Simulation summary

Calculations on a V_N–F complex near the pseudomorphic Al<sub>0.25</sub>Ga<sub>0.75</sub>N/GaN(0001) interface (1.6 Å into the Al0.25Ga0.75N from interface 2, the N face, (000-1), of GaN against Al0.25Ga0.75N) with hybrid DFT (HSE06) (remark: one site in one model; shallow levels aren't counted) yield a stable charge with the Fermi level at the VBM of GaN of 2 e and a stable charge with the Fermi level at the CBM of GaN of 0.00 e.